Q: What does DFT (r2SCAN) give for a Zn atom (bonded to 5 O; 3.58 Å from the defect) at interstitial H (charge +1; as a hydroxyl; nearest metals Zn at 2.5 Å, In at 2.6 Å, Ga at 3.0 Å, In at 3.0 Å and In at 3.2 Å) in amorphous-phase InGaZnO<sub>4</sub> (remark: such values missed their lab check; a learned potential made the glass; includes a lasting rearrangement of the glass)?
A: The quadrupole coupling C_Q of ⁶⁷Zn is 21.8 MHz and the field-gradient asymmetry η is 0.59.